Calculated properties

According to vdW-DF2, tetragonal Nb3In (space group P4/mmm, #123) has a B0 of 119 GPa.
According to RPA@r2SCAN, PdPtSi2 (space group P4mm) has a formation energy from the elements of -0.50 eV/atom.
According to r²SCAN, Ba2Cu2BiAs (space group Pmmn) has a ΔE relative to the P-6m2 ordered structure (0% unlike pairs) of -18.78 meV/atom.
At the r2SCAN+D3(BJ) level, orthorhombic NaS2TaO7 (space group Cmcm, #63) shows a directionally averaged hole effective mass (harmonic mean) of 1.180 m_0 and a median energy of optical transitions of 8.106 eV.
According to r²SCAN, tetragonal ThFe2Si2 (space group I4/mmm, #139) (ε_[100] = -1.2%, uniaxial) has a V/N of 15.5 Å3/atom.
At the GGA-PBEsol level, LiMgAg2Au3 (space group C2) shows a V/N of 17.9 Å3/atom.
At the r²SCAN level, Hf2Mo (space group C2/m) shows a mean density of states in a window of roughly ±0.2 eV centred on EF of 0.805 states/eV per atom.
At the HSE level, Zr8Nb (space group I4/mmm) shows a theoretical energy band gap of 0.00 eV.